DFT results

With HSE06, we obtain for an O vacancy (charge +1; the missing O was bonded to 2 In, 1 Ga and 1 Zn; nearest metals Ga at 1.8 Å, In at 2.0 Å, Zn at 2.4 Å, In at 2.7 Å and In at 3.6 Å) in amorphous In-Ga-Zn oxide (In:Ga:Zn = 5:1:6) (remark: not checked against measurements; a learned potential made the glass) an energy relative to the mean of the two neighbouring charge states (positive if this form is never stable) of 0.86 eV. Calculations on the electron-impact fragmentation of NbCl5(OH2) gas into the cation NbCl4(OH2)⁺ and the atomic anion Cl⁻ with ωB97M-V//ωB97X-D3(BJ) (remark: not checked against measurements) yield a thermochemical threshold energy at 0 K of 6.75 eV. Calculations on a free-standing (010) film of 8 cation layers cut from non-polar orthorhombic (Pbcn) Hf0.5Zr0.5O2 (indexed on a 4.9 × 5.7 × 5.2 Å cell, Hf and Zr in alternate planes, bare) with HSE06 on r2SCAN+rVV10 geometries (remark: this method missed its lab check; the k-mesh can miss a band edge) yield an ionisation energy (from the bulk band edge, face with the higher vacuum level) of 8.82 eV and an ionisation energy (from the bulk band edge, face with the lower vacuum level) of 8.36 eV. Calculations on the Ti-terminated rock-salt TiN(111)/fcc Cu(111) interface (listed bottom to top, common cell with 9:13 surface unit cells, peak strain 0.8%, successive crystals' close-packed directions rotated 14°) with RPBE (remark: the same calculation in r2SCAN missed its lab check; an idealized interface) yield a work of adhesion (between the lower TiN and the upper Cu) of 3.04 J/m².